Calculated properties

TiFe₃ [Fm-3m] | r²SCAN | average QTAIM charge of Ti 1.24 e | average QTAIM charge of Fe -0.41 e
NaSnO(AsO4) [C2/c] | HSE06 | calculated band gap 4.17 eV